[r2SCAN] Sc2Ir5SiB2 [P4/mbm], (311) surface: surface energy per unit area = 2.0 J m⁻²
[r2SCAN] MgPt₅Si (magnesium platinum silicide) [P4/mmm, No. 123], (113)-oriented surface: surface energy per unit area = 1.8 J m⁻²
[r2SCAN] La₂MgSi₂ (lanthanum magnesium silicide) [P4/mbm, No. 127], (301)-oriented surface: surface energy per unit area = 1.1 J m⁻²
[r2SCAN] MgZn15Si8O40 [P1], (111) surface (remark: may be polar): surface energy per unit area = 1.1 J m⁻²
[r2SCAN+rVV10] (101) ZrAsS surface [P4/nmm, No. 129]: surface energy per unit area = 0.9 J m⁻²
[r2SCAN] AcAs₅ (actinium arsenide) [P2₁/m, No. 11], (101̄)-oriented surface: surface energy per unit area = 0.4 J m⁻²
[r2SCAN+U+rVV10] (113̄) orthorhombic VLaO₃ surface: surface energy per unit area = 1.5 J m⁻²
[r2SCAN] LiIr₃ intermetallic [Imm2, No. 44], (001)-oriented surface: surface energy per unit area = 2.3 J m⁻²
[PBEsol] TmCuPb intermetallic [P6₃mc, No. 186], (101̄1)-oriented surface: surface energy per unit area = 1.4 J m⁻²
[PBEsol] (111) Al₂MgGeN₄ surface [I4̄2m, No. 121] (remark: may be polar): surface energy per unit area = 2.7 J m⁻²
[r2SCAN+rVV10] PdIn₇Se₂₀ (palladium indium selenide) [P1, No. 1], (100)-oriented surface: surface energy per unit area = 0.2 J m⁻²
[r2SCAN+rVV10] (211) Zr₂Y₂O₇ pyrochlore surface: surface energy per unit area = 1.9 J m⁻²